Simulation summary

r2SCAN predicts that P substituting for Ti at the (101) twin boundary in C54 TiSi2 (substituting on the most compressed Ti site, one solute atom per 0.80 nm², with a the shortest axis and c the longest) (remark: not checked against measurements) has a segregation energy E_seg (zero: solute substituting in bulk TiSi2, negative: bound) of 0.06 eV.